wurtzite AlN alloyed with Mg and Ta at 16.7% and 8.33% of the cation sites, respectively, film orientation (0001), -2% biaxial strain, Al36Mg8Ta4N48 simulation cell, one quasi-random structure
functional: r2SCAN+rVV10
remark: this method missed its lab check
electromechanical coupling kt²: 5.8 %

Al_2 on H-terminated Si(100)-(2×1), one H per dimer atom, lowest-energy structure found, surface reactions included
functional: rev-vdW-DF2
remark: the same calculation in r2SCAN+rVV10 missed its lab check; it reacts with the surface, and a lower structure may well be missing
binding energy per atom against isolated adatoms (positive if bound): 0.72 eV
energy per atom relative to the bulk metal: 1.43 eV
binding energy per atom against free atoms (positive if bound): 1.92 eV

amorphous In-Ga-Zn-O (In:Ga:Zn = 3:1:1), Zn atom (bonded to 4 O; 2.07 Å from the defect) at an O vacancy (charge +2; the missing O was bonded to 2 In, 1 Ga and 1 Zn; nearest metals Zn at 2.1 Å, In at 2.5 Å, In at 2.5 Å, Ga at 2.7 Å and In at 3.5 Å)
functional: LAK on r2SCAN geometries
remark: such values missed their lab check; a learned potential made the glass; includes a lasting rearrangement of the glass; the sign means little, as η is near 1
quadrupole coupling C_Q of ⁶⁷Zn: -26.4 MHz

bond scission of adsorbed SiClCH3 that gives SiCH3* and Cl* on ruthenium (0001)
functional: r2SCAN+rVV10//rev-vdW-DF2
remark: the same calculation in rev-vdW-DF2 missed its lab check
activation barrier from the adsorbed reactant: 0.02 eV

gas-phase dissociative ionization e⁻ + InF3(PMe3) → InF2(PMe3)⁺ + F + 2 e⁻
functional: r2SCAN-D4//ωB97X-D3(BJ)
remark: not checked against measurements
thermochemical threshold energy at 0 K: 11.39 eV

molecular H2 trapped interstitially in an amorphous In/Ga/Zn oxide, In:Ga:Zn = 2:3:1, mean of void-adjacent sites
functional: HISS + transition-state theory with r2SCAN prefactors
remark: a learned potential made the glass; not checked against measurements
log10 of the lowest-barrier hop's rate per second (charge 0, from H2 to one H on metal and a hydroxyl, at 100 °C): 3.4
log10 of the lowest-barrier hop's rate per second (charge 0, from H2 to one H on metal and a hydroxyl, at 250 °C): 5.8
log10 of the lowest-barrier hop's rate per second (charge 0, from H2 to one H on metal and a hydroxyl, at 400 °C): 7.1

Zr_Co defect 0.7 Å beneath the Si-terminated (111) surface of CoSi2
functional: rev-vdW-DF2
remark: this method missed its lab check on pure metals; the thin clean slab is slightly more stable with its upper planes slid
substitution energy (Zr taken from solid Zr, Co returned to ferromagnetic solid Co): 0.77 eV

gaseous HfCl(NH2)3⁺, doublet, cation of: triamidochlorohafnium
functional: ωB97X-D3(BJ)
Hirshfeld charge on the Hf atom: 0.91 e
Hirshfeld charge on the Cl atom: -0.13 e
least positive Hirshfeld charge on one amido ligand: -0.05 e
most positive Hirshfeld charge on one amido ligand: 0.15 e
Hirshfeld spin population on the Hf atom: -0.05
Hirshfeld spin population on the Cl atom: 0.00

B3V2 [Cmcm, orthorhombic]
functional: TASK
remark: not checked against measurements
product ρλ of resistivity and mean free path (constant mean free path, along a): 10.3 ×10⁻¹⁶ Ω m²
product ρλ of resistivity and mean free path (constant mean free path, along b): 13.0 ×10⁻¹⁶ Ω m²
product ρλ of resistivity and mean free path (constant mean free path, along c): 8.24 ×10⁻¹⁶ Ω m²
product ρλ of resistivity and mean free path (constant mean free path, averaged over directions): 10.1 ×10⁻¹⁶ Ω m²

SiClF on (110)-oriented tetragonal MoSi2 with a mixed Mo/Si terminating layer
functional: optB88-vdW//rev-vdW-DF2
remark: the same calculation in rev-vdW-DF2 missed its lab check
formation energy (against HF(g), SiH4(g), HCl(g) and H2(g)): -2.92 eV

amorphous Cu50Zr50
functional: DFT (r2SCAN)
remark: not checked against measurements; a learned potential made the glass
density: 7.39 g/cm³
rough bulk modulus: 120 GPa

low quartz (O2Si), O self-interstitial complexed with a substitutional Ge impurity at the Si site, charge -1, spin 1/2, about C1 symmetry, nucleus: O with 1 Si at 1.79 Å, 1 Ge at 1.81 Å and 1 O at 2.04 Å, part of the defect, 2.04 Å from the atom with the most spin
functional: hybrid DFT (HSE06)
principal ¹⁷O hyperfine value (smallest in size): 71.9 MHz
principal ¹⁷O hyperfine value (middle in size): 73.2 MHz
principal ¹⁷O hyperfine value (largest in size): -173 MHz
core-polarization part of the isotropic ¹⁷O hyperfine coupling: 70.5 MHz